When a C atom (in C10H24N3O3W; bonded to N and 3 C; one of 2 alike) of the adsorbed product of the step O-W(NtBu)2(NMe2)* + O3 → O-W(NtBu)2(NMeCH2-OOOH)* (earlier: W(NtBu)2(NMe2)2 binds at O-H and loses NMe2 as HNMe2) on α-cristobalite SiO2 (101) with silanol number αOH = 4.9 nm⁻² (single silanols) (areal coverage of 0.61 per square nanometer) is calculated with r2SCAN ΔSCF on r2SCAN+rVV10 geometries (remark: not checked against measurements; the product may have lower forms), the core-level C 1s binding-energy shift (relative to C bonded to N and 3 C in gaseous W(NtBu)2(NMe2)2) is 0.36 eV, the initial-state part of the C 1s shift (relative to C bonded to N and 3 C in gaseous W(NtBu)2(NMe2)2) is 0.86 eV and the final-state (screening) part of the C 1s shift (relative to C bonded to N and 3 C in gaseous W(NtBu)2(NMe2)2) is -0.50 eV.
We ran r2SCAN ΔSCF on r2SCAN+rVV10 geometries on a C atom (bonded to 3 H and N; one of 2 alike) of intact adsorbed SiH3(NMe2) on hydroxylated monoclinic HfO2(-111) surface (2.3 terminal OH/nm², 2.3 bridging OH/nm²) (areal coverage of 0.76 per square nanometer) (remark: not checked against measurements) and found that its core-level C 1s binding-energy shift (relative to C bonded to 3 H and N in gaseous SiH3(NMe2)) is -1.67 eV, its initial-state part of the C 1s shift (relative to C bonded to 3 H and N in gaseous SiH3(NMe2)) is -0.33 eV and its final-state (screening) part of the C 1s shift (relative to C bonded to 3 H and N in gaseous SiH3(NMe2)) is -1.34 eV.
We ran RPBE ΔSCF on r2SCAN+rVV10 geometries on a C atom (bonded to H and 2 C, and to Mo of the surface; C-C 1.43 to 1.45 Å, C-surface Mo 2.20 Å; one of 2 alike) of intact adsorbed SiPh(OMe)3 on adsorbate-free Mo(110) (areal coverage of 0.65 per square nanometer) (remark: not checked against measurements) and found that its core-level C 1s binding-energy shift (relative to C bonded to H and 2 C in gaseous SiPh(OMe)3, C-C 1.39 Å, the lower in binding energy of 2 such, after adding the adsorbate-free surface's work function) is -1.61 eV.
We ran r2SCAN ΔSCF on r2SCAN+rVV10 geometries on a C atom (in a molecule with no bond to the surface; bonded to H, 2 C and Ru; C-C 1.44 to 1.52 Å, C-Ru 2.15 Å; one of 4 alike) of intact adsorbed (benzene)(1,3-cyclohexadiene)ruthenium on amorphous Al2O3 with 7.2 OH groups/nm² (areal coverage of 0.90 per square nanometer) (remark: not checked against measurements; one small patch, and a learned potential made the glass; the surface is metastable, as it has a lower form) and found that its core-level C 1s binding-energy shift (relative to C bonded to H, 2 C and Ru in gaseous Ru(C6H6)(chd), a mean over 4 such atoms) is -0.82 eV, its initial-state part of the C 1s shift (relative to C bonded to H, 2 C and Ru in gaseous Ru(C6H6)(chd), a mean over 4 such atoms) is 0.08 eV and its final-state (screening) part of the C 1s shift (relative to C bonded to H, 2 C and Ru in gaseous Ru(C6H6)(chd), a mean over 4 such atoms) is -0.90 eV.
We ran HSE06 ΔSCF on r2SCAN+rVV10 geometries on a C atom (bonded to 2 H and 2 C; one of 2 alike) of intact adsorbed tricarbonyl(1,3-cyclohexadiene)ruthenium on hydroxylated monoclinic ZrO2(-111), with 4.5 bridging OH per nm² (coverage 0.75 per nm²) (remark: not checked against measurements) and found that its core-level C 1s binding-energy shift (relative to C bonded to 2 H and 2 C in gaseous Ru(chd)(CO)3) is -0.41 eV.
When a C atom (in a molecule with no bond to the surface; bonded to 3 C and Ru; one of 2 alike) of intact adsorbed Ru(EtCp)2 on Si3N4(0001) (β phase, NH2: 6.0 nm⁻², NH: 6.0 nm⁻²) (areal coverage of 0.67 per square nanometer) is calculated with PBEsol ΔSCF on r2SCAN+rVV10 geometries (remark: not checked against measurements), the core-level C 1s binding-energy shift (relative to C bonded to 3 C and Ru in gaseous Ru(EtCp)2) is -0.89 eV.
We ran r2SCAN ΔSCF on r2SCAN+rVV10 geometries on a C atom (in C4H10AlO; bonded to 3 H and C; one of 2 alike) of the adsorbed product of the step AlMe2(OiPr) → AlMe(OiPr)* + Me* on adsorbate-free Al(111) (areal coverage of 0.91 per square nanometer) (remark: not checked against measurements; the product may have lower forms; the hole is probably overscreened in this small cell) and found that its core-level C 1s binding-energy shift (relative to C bonded to 3 H and C in gaseous AlMe2(OiPr), after adding the adsorbate-free surface's work function) is -0.75 eV and its final-state (screening) part of the C 1s shift (relative to C bonded to 3 H and C in gaseous AlMe2(OiPr), after adding the adsorbate-free surface's work function) is -1.70 eV.
We ran r2SCAN ΔSCF on the F_i–Sc_Si complex in 4H-SiC (4H polytype, charge 0, on the C site with 4 Si at 1.89 Å and the Si site with 4 C at 1.88 to 1.89 Å, atom: C with 1 F at 1.43 Å and 3 Si at 1.87 Å, 1.4 Å from the defect) (remark: such values missed their lab check) and found that its ΔEB(C 1s) relative to the same site in the perfect lattice is 2.18 eV, its C 1s BE shift referenced to the mean over C sites in the pristine host is 2.20 eV, its initial-state component of the carbon 1s XPS chemical shift, referenced to the same crystallographic site in the defect-free host is 1.78 eV and its core-hole screening component of the carbon 1s XPS chemical shift vs. the same crystallographic site in the defect-free crystal is 0.40 eV.